First-principles data

## isolated slab with 8 metal-atom layers built from bulk ferroelectric Pca21 HfO2 in the (011) orientation, polar c axis, 1×2 supercell, 1 OH⁻ adsorbed on the positive surface and as many H⁺ on the negative surface per 74 Å² cell
r2SCAN+rVV10 results
remark: not checked against measurements; sensitive to the arrangement of H
vacuum level on the side the polarization points toward minus that on the opposite side: -0.52 eV